First-principles data

formula	system	theory	remark	initial-state Ga 1s binding-energy shift (relative to its element's mean in the defect-free film) [eV]	initial-state Ga 1s binding-energy shift (relative to the same atom without the defect) [eV]
a-InGaZnO4 model prepared by cooling at 3 K/ps	Ga atom (bonded to 4 O; 2.90 Å from the defect) at interstitial H (charge -1; as a hydroxyl; nearest metals Ga at 2.4 Å, In at 2.6 Å, Ga at 2.7 Å, Ga at 2.9 Å and Zn at 3.1 Å)	r2SCAN	not checked against measurements; a learned potential made the glass; metals trap two of the electrons, and in HSE06 such forms are almost never as stable as charge +1; without the cell's charged background, about 0.2 eV higher per unit of positive charge; with the core hole its sign may differ	-0.08	-0.05